Simulation summary

TiPo (space group P6₃/mmc), (101̄0) surface, 12.9-Å-thick slab / rev-vdW-DF2 / mean density of states in a window of roughly ±0.2 eV centred on EF: 1.102 states/eV per atom
YbNi2Si2 (space group I4/mmm) / r2SCAN (remark: doubtful) / mean density of states in a window of roughly ±0.2 eV centred on EF: 1.327 states/eV per atom
Ni₃AgSn₂Sb (space group Cm), (010) surface, 10.3-Å-thick slab / LDA / mean density of states in a window of roughly ±0.2 eV centred on EF: 0.655 states/eV per atom
V₅Co₈ (space group R3̄m), (101̄1) surface, 3.9-Å-thick slab / PBEsol / mean density of states in a window of roughly ±0.2 eV centred on EF: 1.399 states/eV per atom / spin polarization near the Fermi level: -20.16 % / maximum site-projected spin moment: 1.099 Bohr magnetons
Mn₅Ir (space group P6̄2m), (101̄0) surface, 7.6-Å-thick slab / r2SCAN / mean density of states in a window of roughly ±0.2 eV centred on EF: 1.196 states/eV per atom
PdGa₃ (space group Cmcm), (100) surface, 6.8-Å-thick slab / r2SCAN (remark: doubtful) / mean density of states in a window of roughly ±0.2 eV centred on EF: 0.283 states/eV per atom
PbO₂ (lead(IV) oxide) (space group Pnma), (100) surface, 16.3-Å-thick slab / WC / mean density of states in a window of roughly ±0.2 eV centred on EF: 0.243 states/eV per atom
Sc₂HfGe₂ (space group P4/mbm), (100) surface, 7.1-Å-thick slab / r2SCAN+SOC / mean density of states in a window of roughly ±0.2 eV centred on EF: 1.343 states/eV per atom